Computed values

[r2SCAN meta-GGA] tetragonal RhSi₂TcYb (space group I-4m2, no. 119): plasma frequency = 2.08 eV, rms Fermi velocity = 1.57 ×10⁵ m/s, resistivity times mean free path = 24.1 ×10⁻¹⁶ Ω m², lowest plasma frequency = 1.47 eV, highest plasma frequency = 2.33 eV, resistivity times mean free path along best axis = 19.8 ×10⁻¹⁶ Ω m²
[r2SCAN meta-GGA] monoclinic AlInZn (space group P2₁/m, no. 11): plasma frequency = 7.23 eV, rms Fermi velocity = 11.3 ×10⁵ m/s, resistivity times mean free path = 11.3 ×10⁻¹⁶ Ω m², lowest plasma frequency = 6.01 eV, highest plasma frequency = 8.09 eV, resistivity times mean free path along best axis = 9.31 ×10⁻¹⁶ Ω m²